formula & space group & method & heat of formation [eV atom⁻¹] \\
\hline
Fr2KScI6 & Fm-3m & PET-MAD-S 1.6 (machine-learned potential) & -1.78 \\